Simulation summary

crystal & space group & case & theory & remark & result & lab value \\
\hline
rhombohedral HgHfCl$_6$ & R$\bar{3}$, rhombohedral & - & HISS & - & calculated E$_g$ (direct) 3.976 eV & - \\
GaAlAs2 & R3m & on the lattice of GaAlP2 & DFT-HSE06 & - & calculated E$_g$ (direct) 1.383 eV & - \\
hexagonal Mg$_2$CdBN$_3$ & P6$_3$/mmc, hexagonal & - & DFT-HSE06 & - & calculated E$_g$ (direct) 0.700 eV & - \\
tetragonal LaAsO$_4$ & I4$_1$/amd, tetragonal & - & DFT-HSE06 & - & calculated E$_g$ (direct) 6.124 eV & - \\
rhombohedral ordered In$_{0.75}$Ga$_{0.25}$Se$_{0.5}$S$_{0.5}$ & R3m, rhombohedral & -1.5% [11$\bar{2}$0] uniaxial strain & HSE06+D3(BJ) & - & calculated E$_g$ (direct) 1.604 eV; strain energy 1.394 meV per atom; axial stress under uniaxial loading (tensile positive) -1.182 GPa & - \\
rhombohedral ordered PbS$_{0.25}$Se$_{0.5}$Te$_{0.25}$ & R3m, rhombohedral & under 6 GPa pressure & DFT-HSE06 & - & calculated E$_g$ (direct) 0.532 eV & - \\
Pb3Sn2S5 & R-3m & - & DFT-HSE06 & - & calculated E$_g$ (direct) 0.318 eV & - \\
tetragonal ordered BeS$_{0.5}$Se$_{0.5}$ & P$\bar{4}$m2, tetragonal & -1.6% [110] uniaxial strain & DFT-HSE06 & - & calculated E$_g$ (direct) 3.619 eV & - \\
hexagonal CaPdO$_3$ & P6$_3$22, hexagonal & - & SG4 & - & calculated E$_g$ (direct) 1.812 eV & - \\
InGa3As2Sb2 & R3m & - & HISS & doubtful & calculated E$_g$ (direct) 0.470 eV & - \\
β-GaN & - & applied [110]–[001] shear of +1.2% & DFT-HSE06 & - & calculated E$_g$ (direct) 2.963 eV & unstrained GaN (cubic, F-43m): band gap 3.3 eV \\
monoclinic TlSbF$_6$ & C2/m, monoclinic & - & DFT-HSE06 & - & calculated E$_g$ (direct) 5.544 eV & - \\
Pb5Sn3Se8 & R-3m & - & DFT-HSE06 & - & calculated E$_g$ (direct) 0.223 eV & - \\
monoclinic ordered GeS$_{0.5}$Se$_{0.25}$Te$_{0.25}$ & Cm, monoclinic & under 2 GPa pressure & WC & doubtful: the gap is so narrow that the bands may be crossed or inverted & calculated E$_g$ (direct) 0.075 eV & - \\
Mg2SeTe & P3m1 & -0.5% biaxial strain in the (0001) plane & GW (G0W0@PBEsol) & - & calculated E$_g$ (direct) 3.014 eV & - \\
Cs2InBiIBr5 & P1 & - & DFT-HSE06 & - & calculated E$_g$ (direct) 1.150 eV & - \\
monoclinic ordered In$_{0.5}$Al$_{0.5}$Cl$_3$ & C2, monoclinic & - & M06-SX & - & calculated E$_g$ (direct) 5.820 eV & - \\
PdSO4 & C2/c & - & DFT-PBEsol & - & calculated E$_g$ (direct) 1.175 eV & - \\
KLi2SbS4 & I-42m & +4.5% shear strain between [110] and [001] & DFT-PBEsol & - & calculated E$_g$ (direct) 1.961 eV & - \\
Ca2MgSe3 & Immm & - & GW (G0W0@r²SCAN) & - & calculated E$_g$ (direct) 4.204 eV & - \\
triclinic AlSb$_3$Nb$_4$O$_{16}$ & P1, triclinic & - & r²SCAN+D3(BJ) & - & calculated E$_g$ (direct) 2.410 eV & - \\
1T-TiS$_2$ & - & +1% [11$\bar{2}$0] uniaxial strain & HSE06+D3(BJ) & - & calculated E$_g$ (direct) 1.003 eV; strain energy 0.911 meV per atom; axial stress under uniaxial loading (tensile positive) 1.617 GPa & - \\
orthorhombic ordered AlP$_{0.5}$As$_{0.5}$ & Pmc2$_1$, orthorhombic & under 6 GPa pressure & DFT-HSE06 & - & calculated E$_g$ (direct) 2.451 eV & - \\
NaAuPbSe2 & P2/c & - & DSH+SOC & - & calculated E$_g$ (direct) 2.359 eV & - \\